We ran MACE-MPA-0 (machine-learned potential) on Sr$_2$Ca$_2$SbBiO [I4mm] (+2% uniaxial deformation along [001], cell otherwise fixed) and found that its total energy per atom referenced to zero strain is 2.879 meV atom⁻¹ and its uniaxial stress σ (positive in tension) is 1.560 GPa.
We ran AM05 on zinc tin antimonide [I$\bar{4}$2d] (+3.6% biaxial strain parallel to (001)) and found that its total energy per atom referenced to zero strain is 15.55 meV atom⁻¹ and its mean in-plane stress (negative in compression) is 2.182 GPa.
When SiO2 [Ibam] (-3.6% biaxial strain in the (010) plane, other dimensions held) is calculated with non-SCC DFTB (tight binding), the total energy per atom referenced to zero strain is 9.208 meV atom⁻¹ and the mean in-plane stress (negative in compression) is -3.261 GPa.
When BeCu2SiS4 [I-42m] (+2% biaxial strain in the (100) plane) is calculated with PET-MAD-S 1.6 (machine-learned potential), the total energy per atom referenced to zero strain is 4.685 meV atom⁻¹ and the mean in-plane stress (negative in compression) is 2.249 GPa.
When Ba$_2$InO$_3$F [P4/nmm] (+2% biaxial strain parallel to (001)) is calculated with WC, the total energy per atom referenced to zero strain is 6.749 meV atom⁻¹ and the mean in-plane stress (negative in compression) is 3.114 GPa.
We ran PET-OMat-S (machine-learned potential) on Sc2NiAs [Amm2] (-2% biaxial strain in the (001) plane) and found that its total energy per atom referenced to zero strain is 9.343 meV atom⁻¹ and its mean in-plane stress (negative in compression) is -4.258 GPa.
When ZnTe [F-43m] (-1.2% uniaxial strain along [110]) is calculated with r2SCAN, the total energy per atom referenced to zero strain is 0.950 meV atom⁻¹ and the uniaxial stress σ (positive in tension) is -0.845 GPa.
We ran PBEsol on chalcopyrite CuBS$_2$ (+2.25% biaxial strain parallel to (100)) and found that its total energy per atom referenced to zero strain is 7.814 meV atom⁻¹ and its mean in-plane stress (negative in compression) is 3.984 GPa.
When C40 chromium disilicide (uniaxial [11$\bar{2}$0] strain of +1.5%) is calculated with MACE-MPA-0 (machine-learned potential), the total energy per atom referenced to zero strain is 2.580 meV atom⁻¹ and the uniaxial stress σ (positive in tension) is 4.597 GPa.
We ran r²SCAN+SOC on rubidium tellurite [P321] (-1.5% biaxial strain parallel to (0001)) and found that its total energy per atom referenced to zero strain is 1.904 meV atom⁻¹ and its mean in-plane stress (negative in compression) is -0.901 GPa.
We ran MS1 on AlGe$_2$Sb [I$\bar{4}$2d] (under biaxial strain of +1.6% in the (001) plane, other dimensions fixed) and found that its total energy per atom referenced to zero strain is 5.519 meV atom⁻¹ and its mean in-plane stress (negative in compression) is 2.068 GPa.
We ran PET-MAD-S 1.6 (machine-learned potential) on LaLu$_3$N$_2$Se$_2$F$_2$ [Cm] (-1% biaxial strain parallel to (010)) and found that its total energy per atom referenced to zero strain is 1.763 meV atom⁻¹ and its mean in-plane stress (negative in compression) is -1.496 GPa.
We ran PBEsol on Ga$_4$NP$_2$As [Cm] (+2.4% biaxial strain parallel to (001)) and found that its total energy per atom referenced to zero strain is 10.55 meV atom⁻¹ and its mean in-plane stress (negative in compression) is 3.775 GPa.
When BiSbO3 [Pna21] (+3% uniaxial strain along [100]) is calculated with SevenNet-0 (machine-learned potential), the total energy per atom referenced to zero strain is 2.147 meV atom⁻¹ and the uniaxial stress σ (positive in tension) is 1.245 GPa.
We ran r²SCAN+rVV10 on hexagonal molybdenum ditelluride (uniaxial [11$\bar{2}$0] strain of -1%) and found that its total energy per atom referenced to zero strain is 1.048 meV atom⁻¹ and its uniaxial stress σ (positive in tension) is -1.225 GPa.
When MgZn3O4 [Cmmm] (-2.4% uniaxial strain along [100]) is calculated with PET-MAD-S 1.6 (machine-learned potential), the total energy per atom referenced to zero strain is 4.296 meV atom⁻¹ and the uniaxial stress σ (positive in tension) is -6.003 GPa.
When Ruddlesden-Popper barium orthostannate [I4/mmm] (+3% shear, axes [001] and [100]) is calculated with r2SCAN, the total energy per atom referenced to zero strain is 2.009 meV atom⁻¹ and the shear stress component is 1.303 GPa.
When Mg$_4$Mn$_4$Si$_3$Ge [I4mm] (uniaxial [110] strain of +1%) is calculated with HSE06 (remark: not the ground state; doubtful), the total energy per atom referenced to zero strain is 0.565 meV atom⁻¹ and the uniaxial stress σ (positive in tension) is 0.976 GPa.
When HfSnO$_4$ [I$\bar{4}$m2] (-0.8% biaxial strain parallel to (110)) is calculated with vdW-DF3-opt2, the total energy per atom referenced to zero strain is 1.005 meV atom⁻¹ and the mean in-plane stress (negative in compression) is -1.369 GPa.
When ZrTiPt$_2$Si$_2$ [P$\bar{4}$m2] (-2.4% biaxial strain parallel to (100)) is calculated with MACE-MPA-0+D3(BJ) (machine-learned potential), the total energy per atom referenced to zero strain is 18.83 meV atom⁻¹ and the mean in-plane stress (negative in compression) is -7.348 GPa.
When In2TeS [Pmn21] (+1% uniaxial strain along [001]) is calculated with PET-OMat-S (machine-learned potential), the total energy per atom referenced to zero strain is 0.494 meV atom⁻¹ and the uniaxial stress σ (positive in tension) is 0.545 GPa.
When aluminum nitride (+2.25% shear, axes [0001] and [11$\bar{2}$0]) is calculated with MEAM (force field), the total energy per atom referenced to zero strain is 1.134 meV atom⁻¹ and the shear stress component is 1.542 GPa.
We ran MACE-MPA-0 (machine-learned potential) on BaSrCa$_2$P$_2$O [I4mm] (uniaxial [001] strain of -1%) and found that its total energy per atom referenced to zero strain is 0.770 meV atom⁻¹ and its uniaxial stress σ (positive in tension) is -1.005 GPa.
We ran optB86b-vdW on InGa$_2$AlP$_4$ [P$\bar{4}$m2] (-0.5% biaxial strain parallel to (001)) and found that its total energy per atom referenced to zero strain is 0.417 meV atom⁻¹ and its mean in-plane stress (negative in compression) is -0.600 GPa.